Simulation summary

non-crystalline Ga-Zn oxide of metal composition Ga:Zn = 5:1, O atom (bonded to 2 Ga and 1 Zn at 1.83 to 1.99 Å), defect-free, quenched sample 6
functional: HSE06 on r2SCAN geometries
remark: such values missed their lab check; a learned potential made the glass
quadrupole coupling C_Q of ¹⁷O: 5.09 MHz

non-crystalline Ga-Zn oxide of metal composition Ga:Zn = 1:5, O atom (bonded to 2 Ga and 1 Zn at 1.84 to 1.88 Å), defect-free, quenched sample 4
functional: DFT-r2SCAN
remark: such values missed their lab check; a learned potential made the glass
quadrupole coupling C_Q of ¹⁷O: 4.83 MHz
field-gradient asymmetry η: 0.43

amorphous phase of In-Ga-Zn-O with 2:1:3 cation stoichiometry, O atom (bonded to 2 In, 1 Ga and 1 Zn at 1.89 to 2.30 Å), defect-free, quenched sample 6
functional: DFT-r2SCAN
remark: such values missed their lab check; a learned potential made the glass
quadrupole coupling C_Q of ¹⁷O: -1.99 MHz
field-gradient asymmetry η: 0.71

amorphous phase of In-Ga-Zn-O with 10:1:1 cation stoichiometry, O atom (bonded to 3 In and 1 Ga at 1.86 to 2.41 Å), defect-free, quenched sample 5
functional: DFT-r2SCAN
remark: such values missed their lab check; a learned potential made the glass
quadrupole coupling C_Q of ¹⁷O: 3.78 MHz
field-gradient asymmetry η: 0.80